Simulation summary

| Formula | Symmetry | System | Functional | Result |
|---|---|---|---|---|
| vulcanite (CuTe) | Pmmn | 2D slab, 1 layer | PBE+D3(BJ) | average DOS within approximately ±0.2 eV of the Fermi level 0.317 states/eV per atom |
| SnPt2S6 | - | 2D slab | DFT (r2SCAN) | CBM depth below vacuum 4.70 eV |
| Sn3PtSe8 | P-3m1 | - | rev-vdW-DF2 | a-axis lattice constant 3.847 Å; unit-cell parameter c 23.10 Å |
| WMoS2Se2 | Pm | - | r2SCAN+D3(BJ) | a-axis lattice constant 5.598 Å; unit-cell edge length b 3.234 Å; unit-cell parameter c 12.75 Å; angle between the a and c axes of the conventional cell 90.03 degrees |